Computed values

Formula & Space group & Theory & Result \\
\hline
RhMoNb6 & #139 & r²SCAN & ρλ along the worst axis 15.8 ×10⁻¹⁶ Ω m² \\
Mn2LiK3Br9 & #164 & r2SCAN+U+rVV10 & ρλ along the worst axis 303 ×10⁻¹⁶ Ω m²; degree of spin polarization of the current 100 % \\
Zr5Ge2Si2 & #64 & r²SCAN & ρλ along the worst axis 27.7 ×10⁻¹⁶ Ω m² \\
Ag5TeO5 & #12 & r²SCAN & ρλ along the worst axis 510 ×10⁻¹⁶ Ω m² \\
AgNi2Sc8 & #12 & r²SCAN & ρλ along the worst axis 85.5 ×10⁻¹⁶ Ω m² \\
Pd14NiSb & #38 & r²SCAN & ρλ along the worst axis 20.1 ×10⁻¹⁶ Ω m²; degree of spin polarization of the current 9 % \\
Os3Pu5 & #140 & r²SCAN & ρλ along the worst axis 24.0 ×10⁻¹⁶ Ω m²; degree of spin polarization of the current -56 % \\
Ag3IrCl7 & Cm & r2SCAN+rVV10 & ρλ along the worst axis 733 ×10⁻¹⁶ Ω m² \\